Computed values

lanthanum silver silicide (LaAgSi) (space group I41md, tetragonal) by r2SCAN+rVV10 -> formation energy from the elements -0.57 eV atom⁻¹
Si: the Si(001) surface with 1 Cl, 1 P, 1 Si and 2 H added, structure 1c9a9d by our DFT code (PBEsol) -> E − E_start -0.22 eV
Ba2ZnAsN (space group P4/mmm), (101) surface by r2SCAN+rVV10 -> ionization energy 2.35 eV
potassium sodium molybdenum oxide (KNaMoO4) (space group C2/m, monoclinic) by r2SCAN meta-GGA -> formation energy from the elements -2.22 eV atom⁻¹
Ag on Ag(100) at +2% strain, at 250 K and 0.05 ML/s by DFT (PBE) -> terrace diffusion barrier Ed 0.469 eV, downward interlayer diffusion barrier 0.453 eV
Ba4Ag3F11 (space group Immm) by r2SCAN+rVV10 -> total magnetic moment per atom 0.00 μB/atom
TlPb2O2Cl3 (space group C2/m, monoclinic) by optB86b-vdW -> cell volume per atom 22.8 Å3/atom
N,N,1,1-tetramethylsilanamine (120 °C) by B3LYP-D3(BJ) saddle energies with OrbMol vibrations in transition-state theory -> log10 of the selectivity toward oxide 10.1
cadmium(II) oxide (CdO) (space group Fm-3m, cubic) by r2SCAN+rVV10 -> formation energy from the elements -1.31 eV atom⁻¹ [experiment: formation enthalpy = -258.2 kJ/mol (fcc, 298 K)]
lone Sn in HfO2 at Δμ(O) = −4 eV by VASP (HSE06 single points, Freysoldt) (remark: Fermi level 2 eV below the conduction edge) -> formation energy (E_form) 2.61 eV
calcium-ferrite-type CaGa2O4 by r2SCAN meta-GGA -> density 5.63 g/cm^3, formation energy ΔEcp relative to the most competing phases 8 meV atom⁻¹, cohesive energy (E_coh) 5.18 eV atom⁻¹
silver magnesium fluoride (Ag2MgF4) (space group I4/mmm, tetragonal), gap: HSE06, wavelength: 589, thickness: 500 by HSE06 (with PBE's spin-orbit coupling added) -> calculated band gap indirectness with SOC (E_dir − Eg) 0.27 eV
Th3GeS2 (space group I4/mmm, tetragonal), (001) surface plane by DFT (PBE) -> workfunction 2.18 eV
PaSn2O4Cl (space group P4/mmm) by HSE06 hybrid DFT -> calculated direct band gap 2.14 eV
cubic thoria by HSE06 hybrid DFT -> formation energy from the elements -4.03 eV atom⁻¹ [experiment: formation enthalpy = -1230.5 kJ/mol (single crystal, 298 K)]
SnS containing 10^20.22 Na atoms/cm³, grown at 700 °C and anion richness 1 (0 = anion-poor, 1 = anion-rich) by HSE (33% exact exchange) -> acceptor binding energy 0.00140 eV
Heusler Ni2ZrGa (space group Fm-3m), (110) surface, no spin by r2SCAN meta-GGA -> workfunction 3.86 eV
zinc-doped CuGaSe2 with a dopant concentration of 10^20.7 cm⁻³, grown at 950 °C and a hydrogen partial pressure of 10^0 bar with anion and copper shares of 1 and 1 respectively by VASP (PBEsol) -> log10 p (cm^-3) 21.07, acceptor binding energy 0.0408 eV, log₁₀ of the charge carried by compensating defects in e per cm³ 20.16, solute supersaturation Δμ -0.307 eV
ThPBr (space group Pmmn) by r2SCAN+D4 -> density 5.91 g/cm^3, formation energy ΔEcp relative to the most competing phases 158 meV atom⁻¹
monolayer Pt skin over 1 ML of Cu on Pt(111) by VASP (RPBE) -> E_exch with layer 2 (minimum) 0.43 eV, overpotential for ORR 0.759 V, HER overpotential 0.15 V, dissolution potential U_diss 1.34 V
tungsten molybdenum carbide (W4MoC5) (space group Amm2, orthorhombic) by r2SCAN meta-GGA -> density 14.24 g/cm^3, formation energy ΔEcp relative to the most competing phases 1 meV atom⁻¹, cohesive energy (E_coh) 7.73 eV atom⁻¹, density of states at the Fermi level 0.15 per eV per atom
3C-SiC, doped with 10^17.5 cm⁻³ B, grown at 2200 °C with anion share 0.9 and 10^−1 bar of hydrogen by VASP (PBEsol) (remark: hydrogen from H2 or its compound with the anion, whichever gives it the lower chemical potential) -> log10 p (cm^-3) 17.32, log₁₀ of the charge carried by compensating defects in e per cm³ 16, solute supersaturation Δμ -1.27 eV
Y-Ni-Pb compound Y5Ni2Pb (space group Cmcm, orthorhombic) by r2SCAN meta-GGA -> formation energy from the elements -0.30 eV atom⁻¹
Re-Os-Ir compound Re2Os2Ir (space group R-3m, rhombohedral) by r2SCAN meta-GGA -> formation energy from the elements -0.12 eV atom⁻¹
Al2Te3 (space group Cc) by r2SCAN+rVV10 -> total magnetic moment per atom 0.00 μB/atom
lithium chlorate (LiClO3) (space group R-3, rhombohedral) by rev-vdW-DF2 -> density 2.55 g/cm^3, formation energy ΔEcp relative to the most competing phases 110 meV atom⁻¹ [experiment: LiClO3 (phase not stated): density = 2.631 g/cm³ (293 K)]
KBa3IO7 (space group R3m, rhombohedral), no spin by r2SCAN+rVV10 -> cell volume per atom 21.5 Å3/atom
lanthanum cerium nickel oxide (La2CeNiO6) (space group P4/mmm, tetragonal) by r2SCAN+U -> cell volume per atom 14.2 Å3/atom
lead mercury fluoride (PbHgF6) (space group R-3, rhombohedral) by HSE06 hybrid DFT -> calculated band gap Eg 3.08 eV
praseodymium gallate (PrGaO3) (space group Imma, orthorhombic) by r2SCAN meta-GGA (remark: 4f moments left out) -> total magnetic moment per atom 0.00 μB/atom
calcium thorium scandium silicide (CaThSc2Si2) (space group P21/m, monoclinic) by r2SCAN meta-GGA -> largest site-resolved magnetic moment 0.40 Bohr magnetons, saturation magnetization 0.17 T, absolute DOS spin polarization at EF 42 %, E(lowest non-FM order) − E(FM) 13 meV per magnetic atom
Tl2BrF (space group I4/mcm, tetragonal) by r2SCAN+rVV10 -> cell volume per atom 26.7 Å3/atom